First-principles data

[DFT (PBEsol)] HfZrGe2O8 (space group P2): mean separation ⟨d⟩ between germanium and its 6 closest neighbors = 1.928 Å
[DFT (PBEsol)] Pd2Pt2Si3Ge (space group #6): mean separation ⟨d⟩ between germanium and its 6 closest neighbors = 2.558 Å, mean separation ⟨d⟩ between silicon and its 6 closest neighbors = 2.513 Å
[DFT (PBE)] SnGeSi6O16 (space group #12): mean separation ⟨d⟩ between germanium and its 6 closest neighbors = 1.908 Å, mean separation ⟨d⟩ between tin and its 6 closest neighbors = 2.016 Å
[r2SCAN meta-GGA] Mg2Zn2SiGeS8 (space group #12): mean separation ⟨d⟩ between germanium and its 6 closest neighbors = 2.439 Å, mean separation ⟨d⟩ between silicon and its 6 closest neighbors = 2.357 Å